First-principles data

When NbIrSe4 in Cm, #8 is calculated with r2SCAN+rVV10, the electron mass within layers is 0.51 m_e, the electron density of states mass is 1.2 m_e, the effective density of conduction states at 300 K is 3.3e+19 per cm³, the distance to the next conduction band is 0.96 eV, the hole mass is 0.87 m_e and the hole mass within layers is 1.4 m_e. When TbErI6 in C2, #5 is calculated with r2SCAN+rVV10, the electron mass within layers is 0.72 m_e, the electron density of states mass is 1.0 m_e, the effective density of conduction states at 300 K is 2.6e+19 per cm³, the distance to the next conduction band is 0.21 eV, the hole mass is 1.3 m_e and the hole mass within layers is 2.3 m_e. We ran r2SCAN+rVV10 on RbHg3Cl7 in C2/m, #12 and found that its electron mass within layers is 0.45 m_e, its electron density of states mass is 0.55 m_e, its effective density of conduction states at 300 K is 1e+19 per cm³, its distance to the next conduction band is 1.20 eV, its hole mass is 1.8 m_e and its hole mass within layers is 3.0 m_e. When PdTiSe2 in C2/m, #12 is calculated with r2SCAN+rVV10, the electron mass within layers is 1.1 m_e, the electron density of states mass is 2.1 m_e, the effective density of conduction states at 300 K is 7.5e+19 per cm³, the distance to the next conduction band is 0.11 eV, the hole mass is 0.60 m_e and the hole mass within layers is 0.47 m_e. We ran r2SCAN+rVV10 on ThS3 in Cmcm, #63 and found that its electron mass within layers is 0.57 m_e, its electron density of states mass is 2.9 m_e, its effective density of conduction states at 300 K is 1.2e+20 per cm³, its distance to the next conduction band is 0.14 eV, its hole mass is 1.6 m_e and its hole mass within layers is 1.1 m_e. We ran r2SCAN+rVV10 on C14H13AgBF4N5 in P-1, #2 and found that its electron mass within layers is 9.8 m_e, its electron density of states mass is 9.4 m_e, its effective density of conduction states at 300 K is 7.2e+20 per cm³, its distance to the next conduction band is 0.04 eV, its hole mass is 22 m_e and its hole mass within layers is 16 m_e. We ran r2SCAN+rVV10 on C6H8KNO4 in C2/c, #15 and found that its electron mass within layers is 9.2 m_e, its electron density of states mass is 14 m_e, its effective density of conduction states at 300 K is 1.3e+21 per cm³, its distance to the next conduction band is 0.00 eV, its hole mass is 41 m_e and its hole mass within layers is 36 m_e. We ran r2SCAN+rVV10 on Hg3PaSe2F6 in C2/m and found that its electron mass within layers is 24 m_e, its electron density of states mass is 6.0 m_e, its effective density of conduction states at 300 K is 3.7e+20 per cm³, its distance to the next conduction band of its spin is 0.09 eV, its hole mass is 5.2 m_e and its hole mass within layers is 5.6 m_e. We ran r2SCAN+rVV10 on AsSe2 in C2/m, #12 and found that its electron mass within layers is 0.23 m_e, its electron density of states mass is 0.80 m_e, its effective density of conduction states at 300 K is 1.8e+19 per cm³, its distance to the next conduction band is 0.07 eV, its hole mass is 0.27 m_e and its hole mass within layers is 0.18 m_e. When RuOF2 in Pca21 is calculated with r2SCAN+rVV10, the electron mass within layers is 2.7 m_e, the electron density of states mass is 5.2 m_e, the effective density of conduction states at 300 K is 3e+20 per cm³, the distance to the next conduction band of its spin is 0.24 eV, the hole mass is 8.9 m_e and the hole mass within layers is 6.4 m_e. We ran r2SCAN+U+rVV10 on CrO(PO4) in P-1, #2 and found that its electron mass within layers is 1.1 m_e, its electron density of states mass is 1.7 m_e, its effective density of conduction states at 300 K is 5.7e+19 per cm³, its distance to the next conduction band of its spin is 0.57 eV, its distance to the conduction bottom of the other spin is 1.58 eV and its hole mass is 4.6 m_e. We ran r2SCAN+rVV10 on As2Te3O11 in P-1, #2 and found that its electron mass within layers is 0.82 m_e, its electron density of states mass is 1.8 m_e, its effective density of conduction states at 300 K is 6.1e+19 per cm³, its distance to the next conduction band is 0.06 eV, its hole mass is 2.4 m_e and its hole mass within layers is 2.0 m_e. We ran r2SCAN+rVV10 on C5H3ClCuN2O2 in Pbcm and found that its electron mass within layers is 3.3 m_e, its electron density of states mass is 6.4 m_e, its effective density of conduction states at 300 K is 4.1e+20 per cm³, its distance to the next conduction band of its spin is 0.00 eV, its hole mass is 2.8 m_e and its hole mass within layers is 1.9 m_e. When LiVO2Cl2 in P21, #4 is calculated with r2SCAN, the electron mass within layers is 1.9 m_e, the electron density of states mass is 4.6 m_e, the effective density of conduction states at 300 K is 2.5e+20 per cm³, the distance to the next conduction band is 0.01 eV, the hole mass is 1.4 m_e and the hole mass within layers is 0.98 m_e.